compound & space group & case & theory & remark & result \\
\hline
cubic SrVO3 & Pm-3m & spins ferromagnetic & DFT-PBE & doubtful & magnetic moment per atom 0.1 μ_B/atom \\
CaZn$_{2}$As$_{2}$ & P-3m1 & - & DFT-PBEsol & - & wavenumber of the lowest-lying optical phonon at the Brillouin zone centre (negative if imaginary) 65.08 cm^-1 \\
K$_{2}$LiVS$_{4}$ & Fddd & +2% (001) biaxial strain & DFT (LDA) & - & V/N 24 A^3/atom \\
FeNiSi4 & P4/mmm & - & PET-OMat-S (machine-learned potential) & - & heat of formation -0.4 eV per atom \\
Ga$_{2}$InN$_{3}$ & P-3m1 & ε_[11-20] = -1%, uniaxial & GFN1-xTB (tight binding) & - & V/N 12 A^3/atom \\
NaO$_{4}$I & I4$_{1}$/a & uniaxial [110] strain of +2.4%, laterally clamped & HSE06@PBE & - & calculated min. direct gap 4.029 eV \\
Ba$_{3}$Sr$_{3}$Mn$_{2}$N$_{6}$ & P-6 & - & PET-OMat-S (machine-learned potential) & - & V/N 22 A^3/atom \\
BaZrO$_{2}$Cl$_{2}$ & P4mm & pressure: 4 GPa & HSE06@PBE & - & calculated E$_{gap}$ 3.9 eV \\